formula  symmetry  system  functional  volume [Å^3/atom]
BaAg₃Pb  Fmm2, orthorhombic  -  optPBE-vdW  28
L12 NbRu₃  -  uniaxially strained by +2% along [001]  r²SCAN  15
WCu2Ag  P4/mmm  -  HSE06  14
V₅Pb  Cmmm, orthorhombic  -  SOGGA  14